[r2SCAN] orthorhombic ordered ZrFe4Si0.5Ge1.5 (Amm2): density of states within about 0.4 eV of the Fermi level = 0.651 states/eV per atom, spin polarisation near the Fermi level = -28.31 %, largest spin moment on one atom = 2.675 μB
[MS-PBEl] monoclinic CuBSe2 (C2/m): density of states within about 0.4 eV of the Fermi level = 0.188 states/eV per atom